First-principles data

## ordered TaGa1.5Al0.5 (C2/m, No. 12)
r²SCAN results
average QTAIM atomic volume of Ta: 18.5 Å³
average QTAIM atomic volume of Ga: 17.9 Å³
average QTAIM atomic volume of Al: 11.7 Å³

## Al2MnCa2Si3O13 (P21/m, No. 11)
r2SCAN+U results
average QTAIM atomic volume of Ca: 12.0 Å³
average QTAIM atomic volume of Mn: 6.6 Å³
average QTAIM atomic volume of Al: 3.4 Å³
average QTAIM atomic volume of Si: 2.8 Å³
average QTAIM atomic volume of O: 14.8 Å³